DFT results

CuGeAsS (R3m) was studied in DFT-HSE06, where its calculated minimum direct energy gap equals 0.39 eV and its calculated SOC-corrected band gap equals 0.39 eV.
A copper interstitial defect (Cu$_{\mathrm{i}}$) in monoclinic Lu$_2$Mo$_4$O$_{15}$ (P2$_1$/c) was studied in the study of a defect (r2SCAN, against HSE06's band edges), where its ΔH$_f$ of the defect at E$_F$ = E$_{VBM}$ + E$_g$/2 in its most favorable growth limit equals -0.20 eV and its interstitial formation energy at mid-gap (elemental reference) equals -0.20 eV.
the (010) orthorhombic Hf$_5$Sn$_2$ surface (Cmcm) was studied in DFT-r2SCAN, where its surface energy equals 1.14 J/m2.
the (001) tetragonal barium molybdate surface was studied in DFT-r2SCAN, where its electron affinity E$_{ea}$ calculated with a semilocal XC functional equals 2.77 eV and its ionization potential (semilocal DFT) equals 7.28 eV.